Ga₄Al₃P₂As₅ (R3m), point defect In(Ga) (site 3 of 4), site fraction 1/12
functional: DFT-PBEsol
remark: doubtful: it relaxed to a cell whose proportions differ from the given one's by over 8%
ΔE_sub: 0.45 eV

AlSiCN (P3m1)
functional: WC
volume per atom: 10.5 Å3/atom

MoWRu₆Ge₈ (R3)
functional: SCAN
remark: doubtful: it includes the strain energy of another functional's geometry
ΔH_mix relative to WRu₃Ge₄ (R3) and MoRu₃Ge₄ (R3): -3.471 meV/atom

MgRh₄Zn₃(112̄0) surface (R3̄m), 8.5 Å slab
functional: DFT-HSE06
computed band-gap energy: 0.00 eV